Computed values

Within transition-state theory on r²SCAN+rVV10 (no better than guessing on published processes), the initial uptake of bis(ethylcyclopentadienyl)ruthenium with no inhibitor on bare Ir(111) versus methylated amorphous SiO2 (a model of SiOCH), with 2.8 Si-CH3 and 1.4 OH per nm² (precursor at 10 Pa) (remark: this method missed its lab check on sticking probabilities; first steps on ideal surfaces, not a film's selectivity; one patch of a glass that a learned potential made; the slab may have a lower form; this approach missed its lab check on selectivity; uptake on Ir(111) may be too high; uptake on SiOCH may be too high) is found to have a log10 of the uptake rate on Ir(111) over that on SiOCH (250 °C) of 18.6 and a log10 of the uptake rate on Ir(111) over that on SiOCH (350 °C) of 15.6.